Calculations on a nanosheet of ordered Mg$_{0.5}$Zn$_{0.5}$Br$_2$ (using the MgCdBr$_4$ cell parameters) with HSE03 yield an E$_{vac}$ − E$_{CBM}$ of 3.38 eV.

With DFT (PBEsol), we obtain for cubic CoFe [Pm$\bar{3}$m, #221] (ε_[111] = -2%, uniaxial) a density of electronic states g(E) within roughly 0.2 eV on either side of the Fermi level of 0.760 states/eV per atom, a spin polarization near E$_F$ of -65.74 %, a largest atomic spin magnetic moment of 2.664 Bohr magnetons, a strain energy E$_s$ of 5.341 meV atom⁻¹ and a uniaxial stress (tension positive) of -7.808 GPa. In experiments on unstrained CoFe (Pm-3m), the ordered moment is 2.9 μB (for Fe).